In$_4$PAsSb$_2$ [Cm] was studied in PBE+D3(BJ), where its calculated band gap equals 0.00 eV.
Within HSE06@PBE, Ba$_2$CaWS$_6$ [I4/m] ((001) biaxial strain, ε$_∥$ = -3%, ε$_⊥$ = 0) (remark: doubtful: the step to a band edge, which was taken from another method's bands, may not hold here) is found to have a calculated band gap of 1.05 eV.